Calculated properties

crystal  symmetry  system  theory  remark  result
WN  P63/mmc  -  rev-vdW-DF2  -  density of states within about 0.4 eV of the Fermi level 0.417 states/eV per atom
Mg4SiGe  P4/nmm  2/2 SL  DFT (PBEsol)  -  formation energy -0.2 eV/atom
Pb5SnS6  C2/m  -  DFT (r2SCAN)  -  mean distance from S to its 6 nearest neighbours 2.975 Å
Bi2SeTe2  -  2D form, bilayer, 180° twist, Te on top of Se  DFT (r2SCAN)  doubtful  electron affinity 4.4 eV
HgGeSe2  -  2D form, 2L, parallel orientation, Se eclipsing Se  DFT (r2SCAN)  doubtful: the smearing may have much effect on the result  electron affinity 5.7 eV
Zn4SeSTe2  P3m1  1 + 1 superlattice  DFT (PBE)  -  volume 25 Å³/atom
CdHgAs4  F222  1/1 SL  PET-OMAD-S (machine-learned potential)  -  formation energy 0.0 eV/atom
BiSbSeTe2  -  2D form, parallel bilayer, Te-on-Se stacking  HSE03  -  calculated band gap 0.7 eV